MgZnTe2 (space group P3m1) by GGA-PBE → density 4.475 g/cm³, mean distance to the nearest neighbour 2.716 Å, lattice constant a 4.473 Å, lattice constant c 7.385 Å, mean distance from the Mg site to its 4 nearest neighbours 2.788 Å